First-principles data

the study of adsorption in the RPA (on RPBE's orbitals and structures) predicts that the (001) surface of TiRh3Zn2 (P4/nmm) (sites: 2) has a RPA energy of CO bound to a single surface atom minus that at its lowest-energy other site of -0.20 eV. r2SCAN meta-GGA gives a LaOs₂B₂(1 3 1) slab (Fddd) a vacuum work function of 3.61 eV. r2SCAN meta-GGA predicts that the (001) surface of Ag2BiBrF4 (C2/m) has a γ_surf of 0.42 J/m². r2SCAN meta-GGA gives CsBa₂W₂ReO₁₂ (P2/c) a ΔHf of -2.59 eV/atom. r2SCAN meta-GGA predicts that Ca7AgAl17Se32 (P1) has a calculated E_gap of 2.09 eV. r2SCAN+U, at the ground state's structure gives BaCaSiO4 (P212121) an estimated energy separation from the Ce³⁺ 5d state to the conduction band minimum of 1.75 eV. r2SCAN meta-GGA gives a Re₆C₂N(3 1 0) slab (Cmcm) a vacuum work function of 4.89 eV. r2SCAN meta-GGA predicts that LiNd5S8 (I-4) has a ρ_calc of 5.21 g/cm^3 and an energy relative to competing phases of 13 meV/atom. DFT (PBEsol) gives Ta6B4C5 (C2/m) a ΔHf of -0.57 eV/atom. r2SCAN meta-GGA predicts that the (111) surface of MnSn2 (I4/mcm) has a γ_surf of 0.82 J/m². r2SCAN+U predicts that a beta-Cu₃Fe₄V₆O₂₄(0 0 1) slab has an ionization potential (IP) of 7.43 eV. r2SCAN meta-GGA predicts that a CoNi₂(0 1 0) slab (Cmcm) has a γ_surf of 2.34 J/m². r2SCAN meta-GGA gives Cr8Se13 (C2/m) a ΔHf of -0.74 eV/atom. r2SCAN meta-GGA predicts that Ac₂NTe (P4/nmm) has an energy relative to competing phases of 47 meV/atom and a N(EF) of 0.48 per eV per atom. r2SCAN+rVV10 gives ordered Mg₀.₂Cd₀.₈BeSe₁.₅S₀.₅ (Pc) a net magnetic moment μ of 0.00 μB per atom. r2SCAN+rVV10 predicts that La₅Ag₂Sb (I4/mcm) has a largest local moment of 0.15 μB, a saturation magnetization of 0.07 T, a magnitude of the spin polarization at the Fermi level of 2 % and an energy by which FM order is favored over the best competing order of 6 meV per magnetic atom. an optimally tuned hybrid (PBE-based) predicts that Sr₄CuSbTe₃ (P6₃/mmc) has an optimally tuned short-range exact-exchange fraction of 32.3 % and a spread of the Wannier function used for tuning of 4.24 Å². r2SCAN+rVV10 predicts that ScSiTe (P-3m1) has an incompressibility of 39 GPa. r2SCAN meta-GGA gives Ba₂La₆Ni₈Sn₁₅Sb (Pmm2) an average volume per atom of 24.2 Å³ per atom. r2SCAN meta-GGA gives the (001) surface of Ti2WO (P4/nmm) a γ_surf of 2.21 J/m². r2SCAN meta-GGA gives a BeSe(112̄0) slab (R3m) an ionization potential (IP) of 6.31 eV. r2SCAN+rVV10 predicts that ordered CdSe₀.₂₅S₀.₇₅ (Pmn2₁) has an incompressibility of 61 GPa. r2SCAN+rVV10 predicts that Li₃V₄O₁₂ (P1̄) has a ΔHf of -2.42 eV/atom. r2SCAN+rVV10 predicts that In₁₉As₁₄Te₇ (P31m) has an average volume per atom of 30.4 Å³ per atom.